Crystal; Functional; Remark; Reaction energy with each species adsorbed separately [eV]
the reaction P(CH3)3* → P(CH3)2* + CH3* on Al-terminated θ-CuAl2(001); r2SCAN+rVV10//rev-vdW-DF2; not checked against measurements; -0.12